1. wurtzite ZnO in P63mc, Ti on Zn's site: r2SCAN with HSE06 band edges + a hydrogenic model with r2SCAN's band mass (remark: less sure for a partly filled d or f shell; the host's gap may be too narrow; this method missed its lab check) transition level above valence band (+2/+1) 2.41 eV, transition level below conduction band (+2/+1) 0.13 eV, transition level above valence band (+1/0) 2.51 eV, transition level below conduction band (+1/0) 0.03 eV